At the LAK on r²SCAN geometries level, a Zn atom (bonded to 4 O at 1.95 to 2.03 Å) in low-density a-InGaZnO4 model with ρ = 4.75 g·cm⁻³ (pristine structure from quench run 3) (remark: such values missed their lab check; a learned potential made the glass) shows a ⁶⁷Zn quadrupole coupling C_Q (eQV_zz/h) of 9.9 MHz.

According to HSE06 on r²SCAN geometries, a Zn atom (bonded to 5 O; to 4 O without the defect; 3.43 Å from the defect) at an O vacancy holding one H (charge +1; as H on metal; the missing O was bonded to 1 In, 1 Ga and 2 Zn; nearest metals Ga at 1.7 Å, In at 2.2 Å, Zn at 2.9 Å, Zn at 3.0 Å and Zn at 3.0 Å) in non-crystalline In–Ga–Zn oxide with [In]:[Ga]:[Zn] = 3:1:2 (remark: such values missed their lab check; a learned potential made the glass; includes a lasting rearrangement of the glass) has a ⁶⁷Zn quadrupole coupling C_Q (eQV_zz/h) of -23.6 MHz.

At the HSE06 on r²SCAN geometries level, a Zn atom (bonded to 4 O at 1.93 to 2.01 Å) in amorphous In-Zn mixed oxide with a molar In-to-Zn ratio of 1:1 (pristine structure from quench run 3) (remark: such values missed their lab check; a learned potential made the glass) shows a ⁶⁷Zn quadrupole coupling C_Q (eQV_zz/h) of -18.0 MHz.

According to LAK on r²SCAN geometries, a Zn atom (bonded to 4 O; 3.29 Å from the defect) at interstitial H (charge +1; as a hydroxyl; nearest metals Ga at 2.5 Å, Zn at 2.5 Å, Zn at 2.6 Å, Zn at 2.7 Å and In at 2.8 Å) in non-crystalline In–Ga–Zn oxide with [In]:[Ga]:[Zn] = 1:1:4 (remark: such values missed their lab check; a learned potential made the glass) has a ⁶⁷Zn quadrupole coupling C_Q (eQV_zz/h) of 19.4 MHz.

According to DFT (r2SCAN), a Zn atom (bonded to 4 O; 3.34 Å from the defect) at an O vacancy (charge 0; the missing O was bonded to 3 In and 1 Ga; nearest metals In at 1.4 Å, Ga at 2.1 Å, In at 2.3 Å, In at 2.6 Å and Zn at 3.3 Å) in non-crystalline In–Ga–Zn oxide with [In]:[Ga]:[Zn] = 3:2:1 (remark: such values missed their lab check; a learned potential made the glass; it may ionize in a larger cell) has a ⁶⁷Zn quadrupole coupling C_Q (eQV_zz/h) of 23.9 MHz and an EFG asymmetry parameter η of 0.56.

At the HSE06 on r²SCAN geometries level, a Zn atom (bonded to 4 O; 2.51 Å from the defect) at interstitial H (charge +1; as a hydroxyl; nearest metals Zn at 2.5 Å, Zn at 2.7 Å, Zn at 2.8 Å, In at 2.9 Å and Ga at 3.6 Å) in non-crystalline In–Ga–Zn oxide with [In]:[Ga]:[Zn] = 4:2:3 (remark: such values missed their lab check; a learned potential made the glass) shows a ⁶⁷Zn quadrupole coupling C_Q (eQV_zz/h) of 25.9 MHz.

According to DFT (r2SCAN), a Zn atom (bonded to 5 O; to 3 O without the defect; 3.49 Å from the defect) at interstitial H (charge -1; as H on metal; nearest metals Zn at 1.7 Å, Zn at 1.7 Å, In at 2.6 Å, Zn at 2.8 Å and Zn at 3.0 Å) in amorphous In-Zn oxide (In:Zn = 1:3) (remark: such values missed their lab check; a learned potential made the glass; usually not the lowest form at this charge; includes a lasting rearrangement of the glass) has a ⁶⁷Zn quadrupole coupling C_Q (eQV_zz/h) of 15.2 MHz and an EFG asymmetry parameter η of 0.87.

According to DFT (r2SCAN), a Zn atom (bonded to 4 O; 3.16 Å from the defect) at interstitial H (charge -1; as H on metal; nearest metals In at 1.8 Å, In at 2.0 Å, Ga at 2.8 Å, In at 3.1 Å and Zn at 3.2 Å) in non-crystalline In–Ga–Zn oxide with [In]:[Ga]:[Zn] = 2:2:1 (remark: such values missed their lab check; a learned potential made the glass; usually not the lowest form at this charge) has a ⁶⁷Zn quadrupole coupling C_Q (eQV_zz/h) of 29.0 MHz and an EFG asymmetry parameter η of 0.32.